First-principles data

1. Na5InS4 (P21/m), +1.5% biaxial strain in the (010) plane, other dimensions held: GGA-PBEsol CBM effective mass 0.26 m_0
2. Zn2SSe (P3m1, no. 156): GGA-PBE calculated band gap 1.40 eV